Computed values

At the r²SCAN level, Cu3S2 in Ia-3 shows a B_0 of 93 GPa. According to r²SCAN, Ba4Sb2O in P4/nmm has a B_0 of 36 GPa. According to r²SCAN, Ir3GeSi2 in Pnma has a B_0 of 221 GPa. At the r²SCAN level, Zr3Al6Ge in Cmmm shows a B_0 of 101 GPa.